First-principles data

With rev-vdW-DF2, we obtain for the band of the O-H stretch of weakly hydrogen-bonded OH bonded to Si (3 modes per cell) at the reacting site before the step O-H* + Si(nPr)(OMe)3 → O-Si(nPr)(OMe)2* + MeOH on α-cristobalite SiO2(101) with 4.9 single silanols per nm² (1.6 nm² cell) an average length of the bonds undergoing the stretching vibration of 0.981 Å.
With rev-vdW-DF2, we obtain for the band of the N-H stretch of hydrogen-bonded NH2 bonded to Al (3 modes per cell) on (3 NH$_{2}$ + NH$_{3}$)/AlN(0001) with one adsorbate atop every surface Al (1.0 nm² surface cell) (remark: the slab has an unscreened polarization field) an average length of the bonds undergoing the stretching vibration of 1.030 Å.
Calculations on the band of the Hf-N stretch of NH bonded to Hf and Si (mixed with the skeletal bend at Si bonded to N and three Si; one mode per cell) at the reacting site after the step N-H* + HfCl4 → N-HfCl3* + HCl on NH$_{2}$/H-terminated Si(100)-(2×1) (one of each per dimer, all NH$_{2}$ on the same side of the dimer row) (1.2 nm² surface cell) with GGA-PBEsol (remark: the product may have lower forms) yield an average length of the bonds undergoing the stretching vibration of 1.999 Å.
Calculations on the band of the symmetric N-H stretch of weakly hydrogen-bonded NH2 bonded to Si (one mode per cell) at the reacting site before the step N-H* + SiH2I2 → N-SiH2I* + HI on β-phase Si$_{3}$N$_{4}$ (0001) surface with areal densities of 6.0 NH$_{2}$/nm² and 6.0 NH/nm² (1.5 nm² surface cell) with rev-vdW-DF2 yield an average length of the bonds undergoing the stretching vibration of 1.021 Å.
Calculations on the band of the Si-O stretch of O bonded to two Hf and Si (mixed with the skeletal bend at Si bonded to three C and O; one mode per cell) at the reacting site after the step O-H* + SiMe3(NMe2) → O-SiMe3* + HNMe2 on hydroxylated m-HfO$_{2}$($\bar{1}$11) with 2.3 terminal and 2.3 bridging OH groups per nm² (1.3 nm² surface cell) with r2SCAN+rVV10 (remark: the product may have lower forms) yield an average length of the bonds undergoing the stretching vibration of 1.657 Å, a bond-projected interatomic force constant in Cartesian coordinates of 21.2 eV/Å² and a relative weight of the specified vibration in the band of 61 %.
Calculations on the band of the Si-Si stretch of SiH3 bonded to Si (mixed with the Ge-Si stretch of SiH2 bonded to Ge and Si; one mode per cell) at the reacting site after the step Si2H6(g) → Si2H5* + H* (at two bonded surface atoms (bare Ge and bare Ge)) on H/Ge(110) (H-capped everywhere but the reacting site) (1.4 nm² surface cell) with GGA-PBEsol (remark: the product may have lower forms) yield an average length of the bonds undergoing the stretching vibration of 2.341 Å.
Calculations on the band of the C-H stretch of CH bonded to C and Si (2 modes per cell) at the reacting site after the step C2H2(g) → C2H2* (at the two atoms of one dimer (bare Si and bare Si)) on otherwise H-covered 3C-SiC(001)-2×1 (1.5 nm² cell) with rev-vdW-DF2 (remark: the product may have lower forms) yield an average length of the bonds undergoing the stretching vibration of 1.101 Å.